First-principles data

## In_5 cluster adsorbed on bare tetragonal W₂N(001) adopting the β-Mo₂N structure, lowest in energy among the heaped or upright isomers
PBEsol results
remark: the surface is metastable, as it has a lower form
shortest In-In distance within the cluster: 2.81 Å
shortest distance to a surface N atom: 2.56 Å
net Bader charge on the cluster: 0.10 e
net Hirshfeld spin moment on the cluster: 0.0 μB
adhesion energy against the free cluster frozen in this shape (positive if bound): 10.15 eV